DFT results

At the r2SCAN+rVV10 level, 4-atom Mg cluster on the Pt(111) surface (most stable configuration found, no reaction with the surface) (remark: this method missed its lab check; the program warned about an electronic state) shows an energy gain per atom on clustering of isolated adatoms (positive if clustering is favourable) of -0.24 eV, an E_detach (one atom to an isolated adatom) of -0.42 eV, a ΔE per atom relative to bulk metal of -1.45 eV, an E_bind per atom, free-atom reference (positive = stable) of 3.27 eV and an E_frag (2 + 2 atoms, fragments adsorbed) of -0.40 eV.

According to HSE06 ΔSCF on r2SCAN geometries, a Ga atom (neighbours O at 1.87, 1.93, 2.00, 2.00 and 2.02 Å; nearest metal Ga at 2.77 Å; 2.17 Å from the defect) at an O vacancy (charge +2; the missing O was bonded to 1 In and 2 Ga; nearest metals In at 1.8 Å, Ga at 2.2 Å, Ga at 2.5 Å, In at 3.2 Å and Ga at 3.5 Å) in amorphous In-Ga-Zn oxide (In:Ga:Zn = 1:4:1) (remark: not checked against measurements; a learned potential made the glass; includes a lasting rearrangement of the glass; without the cell's charged background, about 0.2 eV higher per unit of positive charge) has a ΔEB(Ga 2p) with respect to the pristine-film Ga average of 0.32 eV.

According to HSE06 on r2SCAN geometries, Cl substituting for C at the 90° C-core basal Shockley partial in hexagonal silicon carbide (SiC) (P6_3mc, hexagonal) (4H polytype, Burgers vector 1/3⟨1-100⟩, line along ⟨11-20⟩, glide plane (0001), core structure: glide set, with the single-period reconstruction, one defect per 12.3 Å of line) (remark: not checked against measurements) has an equilibrium charge state q at the dislocation core for EF = E_VBM + Eg/2 of 1 e, a ground-state charge of the defect in bulk material away from the dislocation, EF at the middle of the band gap of 3 e, a Fermi level above the bulk VBM at which the defect at the core changes between charge states +2 and +1 of 1.36 eV, a Fermi level above the bulk VBM at which the defect at the core changes between charge states +1 and -1 of 2.43 eV, a +3/+2 charge-state transition energy in the bulk crystal, away from the dislocation, referenced to the bulk valence band edge of 1.85 eV and a +2/+1 charge-state transition energy in the bulk crystal, away from the dislocation, referenced to the bulk valence band edge of 2.23 eV.

At the r2SCAN on HSE06 geometries level, O-site C next to Hf-site Y in polar orthorhombic hafnium oxide (Pca2_1, orthorhombic) (S = 1/2 center of charge 0 and roughly C1 symmetry, on the O site coordinated by 4 Hf at 2.18 Å on average) (remark: the electron may be partly the host's own) shows a N↑ − N↓ summed over all C atoms of 0.66 electrons, a N↑ − N↓ summed over all Hf atoms of 0.08 electrons, a N↑ − N↓ summed over all O atoms of 0.24 electrons and a N↑ − N↓ summed over all Y atoms of 0.03 electrons.

According to HSE06 on r2SCAN geometries, α-Ga2O3 (R-3c) doped with Ta on 6.25% of the Ga sites (2.6×10²¹ cm⁻³) (neutral dopants in a periodic supercell, undoped r2SCAN lattice parameters, without SOC) (remark: this method missed its lab check; dopant states pin the Fermi level, so the carrier count is an estimate) has a theoretical Δ(EC − EV) on doping for the host-like band edges of 0.236 eV.

According to DFT-PBEsol, Ga-site W in monoclinic gallium oxide (six-fold coordinated Ga site, charge +2, 1 unpaired spin) has a minimum principal value of the onsite force-constant tensor Φii of the tungsten atom of 28.7 eV/Å², an intermediate principal on-site spring constant k_mid of tungsten of 34.2 eV/Å² and a largest eigenvalue of the on-site force-constant matrix of W of 42.4 eV/Å².

According to DFT-r2SCAN, a Zn atom (bonded to 4 O; 3.12 Å from the defect) at an O vacancy (charge 0; the missing O was bonded to 1 Ga and 3 Zn; nearest metals Ga at 1.5 Å, Zn at 1.6 Å, Zn at 2.7 Å, Zn at 2.8 Å and Zn at 3.1 Å) in amorphous GaZnO_x (Ga/Zn = 1/5) (remark: such values missed their lab check; a learned potential made the glass) has a ⁶⁷Zn quadrupole coupling C_Q (eQV_zz/h) of 18.8 MHz and an electric field gradient asymmetry parameter of 0.83.

According to DFT-r2SCAN, a Ge vacancy near the SiO2/Ge(001) interface (0.8 Å into the Ge from interface 1, at a site bonded to 2 Ge + 2 O) (remark: one site in one model; shallow levels aren't counted; includes a wider rearrangement of the stack; the carrier is trapped on other atoms nearby) has an equilibrium charge state at EF = E_VBM of Ge of 0.00 e and a defect charge state with the Fermi level at the Ge conduction band edge of -1 e.

At the PBEsol on HSE06 geometries level, F on N's site next to Mg on Ga's site in wurtzite GaN (P63mc) (charge 0, spin 1/2, about C1 symmetry, nucleus: Ga with 4 N at 1.94 to 1.95 Å, 3.14 Å from the atom with the most spin) (remark: this charge is never the stable one) shows an e²qQ/h for ⁶⁹Ga of 2.12 MHz and an integrated spin magnetization in the atom's Voronoi volume of 0.011 electrons.

At the r2SCAN ΔSCF on r2SCAN+rVV10 geometries level, a C atom (bonded to 3 H and Si, and to Al of the surface; one of 2 alike) of intact adsorbed SiMe3Cl on AlN(0001) with a 3:4 ratio of adsorbed F to top-layer Al (adsorption density 1.00 nm⁻²) (remark: not checked against measurements; the slab has an unscreened polarization field; at best metastable, as a reacted form is lower; a bond of the surface opens) shows a C 1s core-level shift with respect to C bound to 3 H and Si in gaseous trimethylchlorosilane of 0.65 eV, an initial-state component of the C 1s core-level shift (CLS) with respect to C bonded to 3 H and Si in the free SiMe3Cl molecule of 2.16 eV and a ΔEFS, final-state part of the C 1s CLS referenced to C bound to 3 H and Si in gaseous (CH3)3SiCl of -1.51 eV.

At the DD-PBE0 on HSE06 geometries level, F on O's site next to Ge on La's site in hexagonal La2O3 (P-3m1) (charge +1, spin 1/2, on the O site with 6 La at a mean 2.73 Å, about Cs symmetry, nucleus: O with 1 Ge at 1.93 Å and 3 La at 2.50 to 2.58 Å, 1.93 Å from the atom with the most spin, mean of 2 alike) (remark: this charge is never the stable one) shows a ¹⁷O A_iso of -104 MHz, an anisotropic ¹⁷O hyperfine coupling constant b (A∥ = a + 2b) of -20.5 MHz, a ¹⁷O quadrupole coupling constant of -4.60 MHz and an integrated spin magnetization in the atom's Voronoi volume of 0.141 electrons.

At the transition-state theory on r2SCAN+rVV10 level, a single F adatom on the Al(100) surface (remark: this method missed its lab check on barriers) shows a per-path rate constant for hopping in the lowest-barrier direction at 25 °C of 1.5e+09 s⁻¹, a per-path rate constant for hopping in the lowest-barrier direction at 100 °C of 8.7e+09 s⁻¹, a per-path rate constant for hopping in the lowest-barrier direction at 250 °C of 6.4e+10 s⁻¹ and a per-path rate constant for hopping in the lowest-barrier direction at 400 °C of 1.9e+11 s⁻¹.